Simulation summary

| Crystal | Space group | Case | Theory | Remark | Result |
|---|---|---|---|---|---|
| breaking of the Ta-O bond in a cluster model of Ta₂O₅, TaO(OH)₂-OTaO(OH)₂, on reaction with F⁻ in the aqueous phase | - | 3 further explicit waters, etchant at 1 mol/L, a path on which the metal first binds the new group | r²SCAN-D4/SMD//B3LYP-D4 | this method missed its lab check; includes the metal's uptake of water; the metal may hold too few waters; forms with a further bridge, which can be much lower, were left out | relative Gibbs energy of the pre-reactive complex (25 °C, separated reactants as zero) -68.5 kJ mol⁻¹; first transition-state free energy referenced to the reactants at infinite separation (tantalum–fluorine bond formation, 25 °C) -59.9 kJ mol⁻¹; Gibbs free energy of the intermediate (bond intact, new non-water ligand on the metal) relative to the separated reactants at 25 °C -114.4 kJ mol⁻¹; Gibbs free energy change ΔG on going from the separated reactants to the second TS (Ta–O scission) at 25 °C -54.7 kJ mol⁻¹ |
| Br/GaAs(110) with 11.8 Br atoms nm⁻² adsorbed on the originally clean surface | - | removal of one surface atom as AsBr3(g), 1.35 nm² cell | RPBE//r²SCAN+rVV10 | not checked against measurements; a rebuilt layer, which a real surface needn't reach; an upper bound | energy of removal at the most favourable site found, using surface ligands where any are needed 0.37 eV |
| (101) surface of α-cristobalite SiO₂ with 4.9 Q³ silanols/nm² | - | band of the Si-O stretch of OH bonded to Hf and Si (one mode per cell) at the reacting site after the step O-Hf(NEtMe)(OH)2* + H2O → O-Hf(OH)3* + HNEtMe (earlier: Hf(NEtMe)4 binds at O-H and loses NEtMe as HNEtMe, then H2O replaces the grafted group's NEtMe with OH, releasing HNEtMe (twice)), 1.6 nm² cell | rev-vdW-DF2 | the product may have lower forms | mean bond distance of the stretching bonds 1.682 Å |
| single Ti adatom at a close-packed step on vicinal Pt(100) | - | - | r²SCAN+rVV10 | this method missed its lab check on barriers; the adatom is metastable, as it's lower once it enters or rearranges the surface; the program warned about an electronic state | upper-terrace diffusion barrier (hopping) 1.419 eV; barrier for adatom descent by rolling over the step edge, from the upper-edge site 1.578 eV; ES barrier for descent by hopping, E_saddle(step) − E_saddle(terrace) 0.503 eV; energy barrier for an adatom at the upper step edge to descend by exchange with a step-edge atom 0.386 eV; additional step-edge barrier for exchange descent, taken as descent saddle energy minus terrace saddle energy -0.688 eV |
| CoSi₂(111) without adsorbates, its outer trilayer consisting of one Co plane between two Si planes | - | surface Si atom (bonded to 3 Co and 3 Si, and to O of the adsorbate; 0.1 Å below the adsorbate-free surface's top heavy atom) beside intact adsorbed tBuOH, coverage 0.91 per nm² | PBEsol ΔSCF on r²SCAN+rVV10 geometries | its lab check passed, but had no case like this | Si 2p3/2 core-level binding energy relative to E_F (calibrated against one experimental peak) 99.82 eV; binding energy offset of the silicon 2p3/2 photoemission peak from the substrate's own peak 0.24 eV |
| non-polar orthorhombic HfO₂ (space group Pbcn) co-doped with 3.12 cat.% Mg and 3.12 cat.% W | - | stress-free, one quasi-random Hf30MgWO64 cell | r2SCAN meta-GGA | not checked against measurements | energy referenced to the polar Pca21 structure 3.0 meV per formula unit |
| solid Sc(C9H15O2)3 (C9H15O2 has SMILES CCCCC(C(C)=O)=C(C)[O-]) | - | molecular crystal, space group P-1, 2 formula units per primitive cell, hypothetical packing copied from the Co analogue | PBE0-D4//rev-vdW-DF2 | the same calculation in rev-vdW-DF2 missed its lab check on differences between like compounds | static energy of sublimation ΔE_sub, phonons and molecular vibrations excluded 165.6 kJ mol⁻¹; Δ_subH at 298 K (approximated by static Δ_subE − 2RT) 160.7 kJ mol⁻¹; DFT-D4 dispersion term in the electronic sublimation energy 183.1 kJ mol⁻¹ |
| 4H-silicon carbide | - | Si-site Be paired with C-site Cl, 4H polytype, charge 0, spin 1/2, on the hexagonal site of C and the quasi-cubic site of Si, about C1 symmetry, nucleus: Si with 4 C at 1.88 to 1.89 Å and 1 Si at 2.63 Å, 2.63 Å from the atom with the most spin | HSE06 hybrid DFT | rough, as it's sensitive to the k-mesh; the isotropic part lacks core polarization | weakest principal silicon-29 hyperfine coupling -36.2 MHz; ²⁹Si A-tensor principal component of second-largest magnitude -36.4 MHz; largest-magnitude principal value of the ²⁹Si hyperfine tensor -40.6 MHz |
| NaCl (sodium chloride) | Fm3̄m | in tension along [110], other stresses relaxed | r2SCAN meta-GGA | this method missed its lab check; in r2SCAN an instability sets in before the peak | theoretical tensile strength, taken at the first true-stress peak 5.75 GPa; theoretical strength as a fraction of the modulus of elasticity E 0.142 |
| W (tungsten) | Pm3̄n | vacancy-assisted Pt migration, on W's site, paired with a vacancy of W | optB86b-vdW on r²SCAN geometries | the same calculation in r2SCAN missed its lab check on differences between solutes | Q with thermal equilibrium vacancies 6.62 eV; activation energy of diffusion at a fixed vacancy concentration 3.01 eV |
| Ni₂Al₃ | P3̄m1 | vacancy-assisted Pt migration, on Al's site, paired with a vacancy of Al | PBEsol on r²SCAN geometries | not checked against measurements; the host rearranges differently round the pair and the lone vacancy; in the lowest pair an atom of Ni has filled the Al vacancy and left its own site empty | solute–vacancy binding energy (positive = attractive) 0.60 eV |
| (101̄0) facet of wurtzite-structure ZnO, bare before replacement of O by 2 F at 0.7 nm⁻² | - | recoil ejection of Zn from the surface, kick along the outward normal to the Zn atom, which has 2 Zn-O and 2 Zn-F bonds to the surface and lies 1.36 Å below the highest atom, 1.34 nm² cell at 0 K, one trajectory after a recoil of 9.324 eV, the departing fragment being the kicked atoms with any ligands that hung on them, less any that have broken away | r²SCAN molecular dynamics | - | magnetic moment within the departing fragment's atomic spheres at 117.8 fs 0.36 Bohr magnetons; magnetic moment within the departing fragment's atomic spheres at 144.04 fs 0.32 Bohr magnetons |
| reaction Co(EtCp)2* + O* → Co(EtCp)* + cyclo[C(CH2CH3)(O)CHCHCHCH]* on Co(0001) | - | - | RPBE//rev-vdW-DF2 | this method puts whole depositions too far uphill | ΔE_r (each adsorbed species calculated separately) 0.16 eV |
| loss of one O atom from adsorbed MoOCl₃ to the Mo(110) surface, leaving MoCl₃* and O*, at a boron precoverage of 23.2 atoms per nm² | - | 1.12 nm² cell | harmonic transition-state theory on optB88-vdW//rev-vdW-DF2 | the same calculation in rev-vdW-DF2 missed its lab check on clean surfaces' barriers; the barrier may be too high, as the path starts above the reactants' lowest state; may be too fast, as any rise to the separated fragments isn't counted | log₁₀ of the forward rate constant k_f (s⁻¹) at 200 °C 3.1; log₁₀ of the forward rate constant k_f (s⁻¹) at 300 °C 5.0; log₁₀ of the forward rate constant k_f (s⁻¹) at 400 °C 6.3; log10 of the reaction probability per gas-surface collision at 300 °C 0.0 |
| (SH + H)/Ge(100)-(2×1) with one pair on every dimer and all pairs oriented alike along the row | - | band of the rock of CH3 bonded to N (the 2nd highest in wavenumber of 3 such; 3 modes per cell) at the reacting site after the step S-H* + Hf(NMe2)4 → S-Hf(NMe2)3* + HNMe2, 1.3 nm² cell | DFT (PBEsol) | the product may have lower forms | mean harmonic wavenumber weighted by IR intensity 1100 1/cm |
| the reaction SiH2I2* → SiH2I* + I* on Si-terminated tetragonal MoSi2(112) precovered with 2.4 (CH3)3CN per nm² | - | 1.65 nm² cell | harmonic transition-state theory on RPBE//rev-vdW-DF2 | any barrier to entering the layer is left out | log10 of the reactive sticking coefficient at 300 °C, neglecting site blocking by the layer -19.9 |
| In-Ga-Zn oxide (amorphous, 3:1:2 metal atomic ratio) | - | Zn atom (bonded to 4 O; 2.74 Å from the defect) at interstitial H (charge +1; as a hydroxyl; nearest metals Zn at 2.4 Å, In at 2.5 Å, Zn at 2.7 Å, In at 2.8 Å and Ga at 2.8 Å) | LAK on r²SCAN geometries | such values missed their lab check; a learned potential made the glass | zinc-67 quadrupolar coupling C_Q 33.4 MHz |
| bare (110)-oriented copper surface | - | surface Cu atom (bonded to 7 Cu, and to Cl and Mo of the adsorbate; 0.1 Å above the adsorbate-free surface's top heavy atom; one of 4 alike) beside the adsorbed product of the step MoCl5 → MoCl4* + Cl*, coverage 0.93 per nm² | RPBE ΔSCF on r²SCAN+rVV10 geometries | its lab check passed, but had no case like this; the product may have lower forms | Cu 2p3/2 core-level binding energy relative to E_F (calibrated against one experimental peak) 932.56 eV; binding energy offset of the copper 2p3/2 photoemission peak from the substrate's own peak -0.25 eV |
| SiO2 on 4H-SiC(11-20) | - | O vacancy (charge 0; 0.6 Å into the amorphous SiO2 from the interface; nearest its centre are Si at 1.3 Å, Si at 1.5 Å and O at 2.3 Å) in a stack | PBEsol on HSE06 geometries | atoms' shifts narrowly missed their lab check; one small model of the interface | initial-state contribution to the defect-induced C 1s binding-energy shift ΔE_B of an individual atom 2.9 Å from the defect center (algebraically lower of 2 distinct shifts at that distance) -0.04 eV; defect-induced ΔE_B(C 1s) (initial state, one atom 2.9 Å from the defect center, higher of 2 distinct values there) 0.18 eV; initial-state contribution to the defect-induced O 1s binding-energy shift of an atom 3.0 Å from the defect's center 0.14 eV; initial-state contribution to the defect-induced C 1s binding-energy shift of an atom 3.0 Å from the defect's center -0.03 eV; initial-state contribution to the defect-induced C 1s binding-energy shift of an atom 3.4 Å from the defect's center -0.02 eV; initial-state contribution to the defect-induced O 1s binding-energy shift of an atom 3.4 Å from the defect's center -0.03 eV |
| interstitial H near the interface of amorphous Al2O3 on bixbyite In2O3(001) | - | 2.6 Å into the bixbyite In2O3 from interface 2, bonded to 1 O at charge +1, bonded to 1 Al + 1 In at charge -1 | HSE06 hybrid DFT | one site in one model; one charge is only metastable; not converged with the cell's size; its depth differs with its charge; this method missed its lab check; includes rebonding | configuration coordinate displacement ΔQ for the +1/-1 transition 18.1 amu^½ Å |
| CaTiO₃ (perovskite, 8 f.u.) with 1 Mg-for-Ti and 1 W-for-Ti substitutions | - | lowest arrangement found, stress-free, space group P1, pseudocubic axes a ≤ b ≤ c | DFT-LDA | not checked against measurements; includes local shifts around the defects | average a-axis polar displacement of titanium atoms 0.011 Å; average Ti polar off-centering along b 0.000 Å; average c-axis polar displacement of titanium atoms 0.021 Å |
| otherwise hydrogen-terminated Si(001) 2x1 surface | - | reaction GeCl4(g) → GeCl3* + Cl* (dissociative adsorption) at neighbouring atoms of two dimers in one row (bare Si and bare Si), 2.36 nm² cell | HSE06-D3(BJ)//r²SCAN+rVV10 | r2SCAN+rVV10 missed its lab check on barriers; a lower path may exist | activation energy from the adsorbed state 0.20 eV; apparent barrier referenced to separated reactants -0.33 eV; reverse barrier 3.20 eV; overall energy barrier (largest rise from any state to a later one) 0.20 eV |
| GaN(10-10), with one NH2 on each top Ga and one H on each top N | - | band of the wag of NH2 bonded to Ga and Hf (one mode per cell) at the reacting site after the step N-H* + HfCl4 → N-HfCl3* + HCl, 1.0 nm² cell | rev-vdW-DF2 | not checked against measurements; the product may have lower forms | integrated IR absorption intensity per cell, polarised along the surface normal 20 km/mol |
| cubic zinc selenide | - | Se-site As, charge -1, no free-carrier scattering, 1e20 defects/cm³, 300 K, relaxation-time approximation | PBEsol (partly with r²SCAN force constants) + T-matrix and Boltzmann transport | the same calculation in r2SCAN missed its lab check on dopants that give free carriers; the defect's scattering is probably a little low; the change in the bonds probably reaches beyond the atoms calculated | phonon frequency at 50% cumulative lattice thermal conductivity 1.2 THz; MFP at the 50% point of the phonon thermal conductivity accumulation function 190 nm |